Simulation summary

CoFe (Pm3̄m) by PBEsol => unit-cell parameter a 2.798 Å, mass per unit volume 8.704 g/cm3, nearest-neighbor distance averaged over all atoms 2.423 Å [lab value: a = 2.857 Å (CsCl type), density = 8.23 g/cm³ (wairauite, calculated from X-ray cell)]